Mg at the coincidence boundary between Mo (110) and hexagonal wurtzite AlN (000-1) terminated by N, most energetically favourable site, 1 impurity atom per 0.84 nm², cell matching 6:5, misorientation 19.5°, strain on AlN 1.4%/-0.6% by r2SCAN meta-GGA (remark: an idealized interface, with no sites tried inside the AlN) -> shortest Mg-N distance from the solute 2.29 Å, shortest Mg-Al distance from the solute 2.69 Å, shortest Mg-Mo distance from the solute 2.81 Å, Bader charge of the Mg solute 1.61 e, Voronoi atomic volume of segregated Mg 15.3 Å3